Y3B in R-3m was studied in PET-OMat-S (machine-learned potential), where its minimum optical phonon frequency ω_min at the Γ point (imaginary modes negative) equals 38.63 1/cm. FeIr2Ga3 in P4/mmm was studied in r2SCAN meta-GGA, where its minimum optical phonon frequency ω_min at the Γ point (imaginary modes negative) equals 68.51 1/cm. Within HSE06 hybrid DFT, Ba5Mg in C2/m is found to have a minimum optical phonon frequency ω_min at the Γ point (imaginary modes negative) of 36.04 1/cm. Na2InGaS4 in Amm2 was studied in GGA-PBEsol, where its minimum optical phonon frequency ω_min at the Γ point (imaginary modes negative) equals 36.73 1/cm, its mean clamped-ion dielectric constant equals 4.597 and its directionally averaged long-wavelength refractive index equals 2.144.